DFT results

According to PBEsol, Al₃GeHf₈ (P422) (remark: doubtful) has a ΔH_mix relative to Hf₂Ge (I4/mcm) and Hf₂Al (I4/mcm) of -9.167 meV/atom.